Calculated properties

When Ca1 Cr1 F6 [R-3] is calculated with DFT-r2SCAN, the ρ is 2.988 g/cc and the mean distance to the closest neighbouring atom is 1.879 Å. When MgSi2 [P42/mnm] is calculated with r2SCAN+rVV10, the ρ is 1.838 g/cc, the mean distance to the closest neighbouring atom is 2.286 Å, the cell parameter a is 5.162 Å, the unit-cell edge length c is 5.459 Å and the mean first-shell distance ⟨R⟩ for the Si site is 2.139 Å. We ran DFT-PBEsol on Sn3Cd3S2Te4 [Pm] and found that its ρ is 6.456 g/cc, its mean distance to the closest neighbouring atom is 2.781 Å, its cell parameter a is 7.389 Å, its cell length b is 4.216 Å, its unit-cell edge length c is 10.47 Å and its lattice angle β of the conventional cell is 91.94 deg. We ran DFT-r2SCAN on In1 Nb6 Ti1 [Amm2] and found that its ρ is 8.172 g/cc, its mean distance to the closest neighbouring atom is 2.820 Å, its cell parameter a is 3.372 Å, its cell length b is 9.304 Å, its unit-cell edge length c is 9.329 Å and its mean distance between the indium site and the 14 closest atoms is 3.117 Å. We ran DFT-HSE06 on C1 K2 P2 [C2/m] and found that its ρ is 1.701 g/cc, its mean distance to the closest neighbouring atom is 2.191 Å, its cell parameter a is 6.889 Å, its cell length b is 6.745 Å, its unit-cell edge length c is 6.694 Å and its lattice angle β of the conventional cell is 107.2 deg. We ran DFT-r2SCAN on Br4 Cl1 Ge2 I1 K2 [Pm] and found that its ρ is 3.357 g/cc, its mean distance to the closest neighbouring atom is 2.647 Å, its cell parameter a is 6.127 Å, its cell length b is 7.414 Å, its unit-cell edge length c is 8.048 Å and its lattice angle β of the conventional cell is 107.4 deg. We ran DFT-PBEsol on Mg1 Pb2 S1 Se2 [Cmc21] and found that its ρ is 6.593 g/cc, its mean distance to the closest neighbouring atom is 2.638 Å, its cell parameter a is 17.11 Å, its cell length b is 6.088 Å, its unit-cell edge length c is 6.080 Å and its mean distance between the lead site and the 4 closest atoms is 2.965 Å. When Al2 Cu4 Ir1 [R-3m] is calculated with DFT-PBEsol, the ρ is 9.230 g/cc, the mean distance to the closest neighbouring atom is 2.531 Å, the cell parameter a is 2.723 Å, the unit-cell edge length c is 42.06 Å and the mean distance between the iridium site and the 12 closest atoms is 2.661 Å. We ran DFT-r2SCAN on Cd1 Hg7 S5 Se3 [P3m1] and found that its ρ is 7.258 g/cc, its mean distance to the closest neighbouring atom is 2.586 Å, its cell parameter a is 4.260 Å, its unit-cell edge length c is 27.86 Å and its mean distance between the mercury site and the 4 closest atoms is 2.617 Å. When Fe5In [Cmmm] is calculated with DFT-PBEsol, the ρ is 8.728 g/cc, the mean distance to the closest neighbouring atom is 2.454 Å, the cell parameter a is 4.076 Å, the cell length b is 12.04 Å, the unit-cell edge length c is 3.054 Å and the mean distance between the indium site and the 14 closest atoms is 2.733 Å. When Cl5 Li2 Tl1 [I4mm] is calculated with DFT-HSE06, the ρ is 2.087 g/cc, the mean distance to the closest neighbouring atom is 2.455 Å, the cell parameter a is 6.971 Å and the mean distance between the lithium site and the 10 closest atoms is 3.623 Å. We ran DFT-PBEsol on Co1 Nb1 O3 [R-3] (remark: not the ground state) and found that its ρ is 6.274 g/cc, its mean distance to the closest neighbouring atom is 1.983 Å, its cell parameter a is 5.201 Å, its unit-cell edge length c is 13.55 Å and its mean distance between the cobalt site and the 3 closest atoms is 2.062 Å. We ran DFT-r2SCAN on Ti3Ni2In3 [P-62m] and found that its ρ is 7.500 g/cc, its mean distance to the closest neighbouring atom is 2.677 Å, its cell parameter a is 7.116 Å, its unit-cell edge length c is 3.057 Å and its mean distance between the nickel site and the 11 closest atoms is 2.741 Å. When Hg3ZnS4 [Amm2] is calculated with DFT-PBEsol, the ρ is 6.930 g/cc, the mean distance to the closest neighbouring atom is 2.439 Å, the cell parameter a is 4.051 Å, the cell length b is 8.143 Å, the unit-cell edge length c is 11.55 Å and the mean distance between the sulfur site and the 4 closest atoms is 2.495 Å. When Be1 Cd2 Hg1 Te4 [Cm] is calculated with DFT-HSE06, the ρ is 6.191 g/cc, the mean distance to the closest neighbouring atom is 2.643 Å, the cell parameter a is 14.83 Å, the cell length b is 4.448 Å, the unit-cell edge length c is 7.787 Å and the lattice angle β of the conventional cell is 99.38 deg. When Zr3S2Se2Te2 [P3m1] (P3m1 order with 17% unlike pairs) is calculated with r2SCAN+D3(BJ), the ρ is 5.272 g/cc, the mean distance to the closest neighbouring atom is 2.686 Å, the cell parameter a is 3.801 Å and the unit-cell edge length c is 37.80 Å. When Li1 Pd1 Tl1 Zr1 [P-43m] is calculated with DFT-r2SCAN, the ρ is 9.477 g/cc, the mean distance to the closest neighbouring atom is 2.733 Å, the cell parameter a is 6.593 Å and the mean distance between the thallium site and the 8 closest atoms is 2.859 Å. We ran DFT-r2SCAN on ordered Cd0.2Zn0.8O [Immm] and found that its ρ is 7.171 g/cc, its mean distance to the closest neighbouring atom is 2.118 Å, its cell parameter a is 3.065 Å, its cell length b is 4.435 Å, its unit-cell edge length c is 15.47 Å and its mean distance between the cadmium site and the 6 closest atoms is 2.287 Å. When Ag2 Ba1 P2 [I4/mmm] is calculated with DFT-r2SCAN, the ρ is 6.458 g/cc, the mean distance to the closest neighbouring atom is 2.672 Å, the cell parameter a is 4.526 Å, the unit-cell edge length c is 10.42 Å and the mean distance between the silver site and the 4 closest atoms is 2.694 Å. We ran DFT-r2SCAN on Ag2 Sn3 Sr1 [P6/mmm] and found that its ρ is 6.930 g/cc, its mean distance to the closest neighbouring atom is 3.048 Å, its cell parameter a is 6.304 Å, its unit-cell edge length c is 4.591 Å and its mean distance between the tin site and the 8 closest atoms is 3.041 Å. When Cd3BeS2Te2 [Pmm2] is calculated with DFT-PBEsol, the ρ is 5.292 g/cc, the mean distance to the closest neighbouring atom is 2.517 Å, the cell parameter a is 4.122 Å, the cell length b is 4.204 Å, the unit-cell edge length c is 12.05 Å and the mean distance between the beryllium site and the 4 closest atoms is 2.370 Å. When NaLiNb2Te4 [P-3m1] is calculated with DFT-PBEsol, the ρ is 6.455 g/cc, the mean distance to the closest neighbouring atom is 2.844 Å, the cell parameter a is 3.736 Å, the unit-cell edge length c is 15.45 Å and the mean distance between the tellurium site and the 6 closest atoms is 2.900 Å. When Al1 Hf5 Rh4 [P4/mmm] is calculated with DFT-r2SCAN, the ρ is 12.72 g/cc, the mean distance to the closest neighbouring atom is 2.814 Å, the cell parameter a is 3.349 Å, the unit-cell edge length c is 15.48 Å and the mean distance between the aluminum site and the 14 closest atoms is 3.045 Å. When Co3Pt [P-6m2] is calculated with DFT-PBEsol, the ρ is 13.02 g/cc, the mean distance to the closest neighbouring atom is 2.462 Å, the cell parameter a is 2.594 Å, the unit-cell edge length c is 8.140 Å and the mean distance between the platinum site and the 12 closest atoms is 2.616 Å. We ran DFT-r2SCAN on Ga2 Se3 [R-3] and found that its ρ is 5.651 g/cc, its mean distance to the closest neighbouring atom is 2.583 Å, its cell parameter a is 6.454 Å, its unit-cell edge length c is 18.39 Å and its mean distance between the gallium site and the 6 closest atoms is 2.604 Å. When Y3SiN [Pm-3m] is calculated with DFT-PBEsol, the ρ is 5.125 g/cc, the mean distance to the closest neighbouring atom is 2.514 Å, the cell parameter a is 4.643 Å and the mean distance between the silicon site and the 12 closest atoms is 3.283 Å. When B1 C3 V6 [R3] is calculated with DFT-r2SCAN, the ρ is 5.630 g/cc, the mean distance to the closest neighbouring atom is 2.009 Å, the cell parameter a is 5.114 Å, the unit-cell edge length c is 13.77 Å and the mean distance between the boron site and the 6 closest atoms is 2.089 Å. When B20 MnSi (-0.5% (110) biaxial strain) is calculated with DFT-PBEsol, the ρ is 6.163 g/cc, the mean distance to the closest neighbouring atom is 2.263 Å, the minimum first-shell distance around Si is 2.258 Å, the largest Si–ligand distance in the first coordination shell is 2.779 Å and the lattice strain Δd/d0 of the (110) planes is 0.284 %. In the lab, unstrained MnSi (P213) shows a density of 5.9 g/cm³ (given as specific gravity). We ran DFT-r2SCAN on Mg1 Pb3 Sn2 Te6 [P3m1] and found that its ρ is 6.997 g/cc, its mean distance to the closest neighbouring atom is 3.168 Å, its cell parameter a is 4.509 Å, its unit-cell edge length c is 22.22 Å and its mean distance between the tellurium site and the 6 closest atoms is 3.197 Å. We ran DFT-PBEsol on ordered Cs0.75Rb0.25I [Im-3m] and found that its ρ is 4.581 g/cc, its mean distance to the closest neighbouring atom is 3.879 Å, its cell parameter a is 8.959 Å and its mean distance between the iodine site and the 8 closest atoms is 3.879 Å. We ran DFT-r2SCAN on Ta4CdC2As [P-6m2] and found that its ρ is 12.97 g/cc, its mean distance to the closest neighbouring atom is 2.353 Å, its cell parameter a is 3.251 Å, its unit-cell edge length c is 13.08 Å and its mean distance between the tantalum site and the 3 closest atoms is 2.199 Å. When Ag3 Al5 [Pmmm] is calculated with DFT-r2SCAN, the ρ is 5.758 g/cc, the mean distance to the closest neighbouring atom is 2.843 Å, the cell parameter a is 3.992 Å, the cell length b is 4.049 Å, the unit-cell edge length c is 8.179 Å and the mean distance between the aluminum site and the 12 closest atoms is 2.859 Å.